Calculated properties

Crystal & Symmetry & Theory & Remark & Formation enthalpy [eV atom⁻¹] \\
\hline
LiNbS$_3$ & R3c & DFT-r2SCAN & - & -1.12 \\
WPI & P-6m2 & optB88-vdW & - & 0.20 \\
LaInSTe & R3m & DFT (LDA) & doubtful: it includes the strain energy of another functional's geometry & -1.23 \\
InScAlN$_3$ & P3m1 & PET-MAD-S 1.6 (machine-learned potential) & - & -1.12 \\
Pt$_2$GeSi & P2$_1$ & DFT-PBE & - & -0.42 \\
CoVO$_4$ & Cmmm & DFT-r2SCAN & doubtful: it includes the strain energy of another functional's geometry & -1.95 \\
YSc2GaN4 & P1 & PET-OMat-S (machine-learned potential) & - & -1.37 \\
TiBrCl & Imma & PET-OMat-S (machine-learned potential) & - & -1.10 \\